We ran GAM on TaMo$_{3}$S$_{2}$Se$_{4}$Te$_{2}$ in P3m1, No. 156 and found that its density of states within about 0.4 eV of the Fermi level is 0.287 states/eV per atom. We ran LDA+U on CuSnF$_{6}$ in P$\bar{3}$1c, No. 163 (remark: doubtful: the average over energy may be far from the value at the Fermi level itself, and can even change the other way) and found that its density of states within about 0.4 eV of the Fermi level is 0.324 states/eV per atom. When Sc$_{2}$IrNi$_{2}$Pt in P1, No. 1 is calculated with DFT-PBEsol, the density of states within about 0.4 eV of the Fermi level is 0.870 states/eV per atom and the energy relative to the C2/m order is 19.64 meV/atom. When CuPdAu2In in P3m1 is calculated with DFT-r2SCAN, the density of states within about 0.4 eV of the Fermi level is 0.344 states/eV per atom. We ran DFT-HSE06 on SrFeRhAs$_{2}$ in F222, No. 22 (I$\bar{4}$m2-ordered) and found that its density of states within about 0.4 eV of the Fermi level is 0.302 states/eV per atom. When AgBa2Fe2N3 in Cc is calculated with DFT-PBEsol, the density of states within about 0.4 eV of the Fermi level is 0.466 states/eV per atom and the largest spin moment on one atom is 1.775 μB. When WTaSSe$_{3}$ in C2/m, No. 12 is calculated with vdW-DF2, the density of states within about 0.4 eV of the Fermi level is 0.514 states/eV per atom. When Mg2Nb3O8 in C2/m is calculated with DFT-r2SCAN (remark: doubtful: a missing or small moment may come from starting with too little spin, or none), the density of states within about 0.4 eV of the Fermi level is 0.252 states/eV per atom.